First-principles data

Task: estimate the r2SCAN result for YTa3N6 (P21/m).
Answer: average Bader charge of Y 2.06 e, average Bader charge of Ta 2.65 e and average Bader charge of N -1.67 e

Q: What does r²SCAN+U give for Fe10O11F9 (Pm)?
A: The average Bader charge of Fe is 1.99 e, the average Bader charge of O is -1.17 e and the average Bader charge of F is -0.79 e.